crystal; theory; remark; adatom–Co bond length (shortest) at the most stable site [Å]; vertical distance above the outermost atom of the clean surface, at the minimum-energy site [Å]; Bader charge in the most favourable adsorption site [e]; absolute value of the Hirshfeld-projected spin moment on the adatom, most stable site [μ_B]
a single Cu adatom on Co(0001) with Sb in a quarter of its top layer; RPBE; the added element's arrangement is assumed; 2.48; 1.04; 0.05; 0.07